{"compound": "cation-codoped polar orthorhombic Hf0.5Zr0.5O2 containing La (9.38% of cation sites) and V (9.38% of cation sites)", "system": "unstressed, one Hf13Zr13La3V3O64 special quasi-random structure, single-domain, long axis labelled 1, positive 3 along the polarization relative to the fluorite parent phase", "method": "r2SCAN+rVV10", "remark": "not checked against measurements; the polar phase is strongly distorted", "elastic constant C11 [GPa]": 207, "elastic constant C22 [GPa]": 314, "elastic constant C33 [GPa]": 325, "elastic constant C23 [GPa]": 122, "elastic constant C13 [GPa]": 69, "elastic constant C12 [GPa]": 87}
{"compound": "wz-GaN:Be,Ge with 16.7% Be and 16.7% Ge as percentages of all cation sites", "system": "single-domain, fully relaxed Ga32Be8Ge8N48 supercell, one special quasi-random structure", "method": "HSE06", "remark": "not checked against measurements", "elastic constant C11 [GPa]": 366, "elastic constant C12 [GPa]": 122, "elastic constant C13 [GPa]": 92, "elastic constant C33 [GPa]": 400, "elastic constant C44 [GPa]": 105}
{"compound": "cation-codoped polar orthorhombic Hf0.5Zr0.5O2 containing Ca (6.25% of cation sites) and Ta (12.5% of cation sites)", "system": "unstressed, one Hf13Zr13Ta4Ca2O64 special quasi-random structure, single-domain, long axis labelled 1, positive 3 along the polarization relative to the fluorite parent phase", "method": "HSE06", "remark": "not checked against measurements", "elastic constant C11 [GPa]": 320, "elastic constant C22 [GPa]": 387, "elastic constant C33 [GPa]": 375, "elastic constant C23 [GPa]": 125, "elastic constant C13 [GPa]": 89, "elastic constant C12 [GPa]": 122}
{"compound": "polar orthorhombic (Pca21) HfO2 with Ca on 3.12% of the cation sites, compensating vacancies on 1.56% of the O sites and uncompensated vacancies on 3.12% of the O sites", "system": "stress-free, one quasi-random Hf31CaO61 cell, single domain, axis 1 the long one and 3 along the polarization as counted from fluorite", "method": "HSE06", "remark": "not checked against measurements", "elastic constant C11 [GPa]": 353, "elastic constant C22 [GPa]": 391, "elastic constant C33 [GPa]": 387, "elastic constant C23 [GPa]": 129, "elastic constant C13 [GPa]": 106, "elastic constant C12 [GPa]": 138}
{"compound": "polar orthorhombic ZrO2 (space group Pca2_1) with 6.25% of the cations replaced by Y and 3.12% of the anions replaced by H", "system": "unstressed, one Zr30Y2O62H2 special quasi-random structure, single-domain, long axis labelled 1, positive 3 along the polarization relative to the fluorite parent phase", "method": "LDA", "remark": "not checked against measurements", "elastic constant C11 [GPa]": 384, "elastic constant C22 [GPa]": 383, "elastic constant C33 [GPa]": 367, "elastic constant C23 [GPa]": 132, "elastic constant C13 [GPa]": 127, "elastic constant C12 [GPa]": 161}
{"compound": "Ca-substituted polar orthorhombic Hf0.25Zr0.75O2 with Ca on 6.25% of cation sites and 3.12% of the O sites vacant to compensate it", "system": "unstressed, one Zr23Hf7Ca2O62 special quasi-random structure, single-domain, long axis labelled 1, positive 3 along the polarization relative to the fluorite parent phase", "method": "LDA", "remark": "not checked against measurements", "elastic constant C11 [GPa]": 367, "elastic constant C22 [GPa]": 370, "elastic constant C33 [GPa]": 371, "elastic constant C23 [GPa]": 132, "elastic constant C13 [GPa]": 132, "elastic constant C12 [GPa]": 160}
{"compound": "polar orthorhombic (space group No. 29) Hf0.5Zr0.5O2 co-substituted with Al (3.12% of cation sites) and Gd (3.12% of cation sites) plus compensating O-site vacancies (1.56% of O sites)", "system": "unstressed, one Hf15Zr15AlGdO63 special quasi-random structure, single-domain, long axis labelled 1, positive 3 along the polarization relative to the fluorite parent phase", "method": "LDA", "remark": "not checked against measurements", "elastic constant C11 [GPa]": 372, "elastic constant C22 [GPa]": 390, "elastic constant C33 [GPa]": 383, "elastic constant C23 [GPa]": 134, "elastic constant C13 [GPa]": 122, "elastic constant C12 [GPa]": 153}
{"compound": "polar orthorhombic (Pca21) HfO2 with Al on 3.12% of the cation sites, Sc on 3.12% of the cation sites and compensating vacancies on 1.56% of the O sites", "system": "stress-free, one quasi-random Hf30AlScO63 cell, single domain, axis 1 the long one and 3 along the polarization as counted from fluorite", "method": "r2SCAN", "remark": "not checked against measurements", "elastic constant C11 [GPa]": 358, "elastic constant C22 [GPa]": 396, "elastic constant C33 [GPa]": 381, "elastic constant C23 [GPa]": 127, "elastic constant C13 [GPa]": 102, "elastic constant C12 [GPa]": 138}
{"compound": "cation-codoped polar orthorhombic ZrO2 containing Zn (6.25% of cation sites) and W (6.25% of cation sites)", "system": "unstressed, one Zr28Zn2W2O64 special quasi-random structure, single-domain, long axis labelled 1, positive 3 along the polarization relative to the fluorite parent phase", "method": "r2SCAN+rVV10", "remark": "not checked against measurements", "elastic constant C11 [GPa]": 323, "elastic constant C22 [GPa]": 360, "elastic constant C33 [GPa]": 358, "elastic constant C23 [GPa]": 120, "elastic constant C13 [GPa]": 94, "elastic constant C12 [GPa]": 124}
{"compound": "polar orthorhombic (Pca21) ZrO2 with Y on 12.5% of the cation sites and compensating vacancies on 3.12% of the O sites", "system": "(001) film at 0% biaxial strain, one quasi-random Zr28Y4O62 cell, single domain, axis 1 the long one and 3 along the polarization as counted from fluorite", "method": "PBEsol", "remark": "not checked against measurements; a more distorted form of the stress-free polar phase is lower", "elastic constant C11 [GPa]": 330, "elastic constant C22 [GPa]": 351, "elastic constant C33 [GPa]": 363, "elastic constant C23 [GPa]": 130, "elastic constant C13 [GPa]": 117, "elastic constant C12 [GPa]": 140}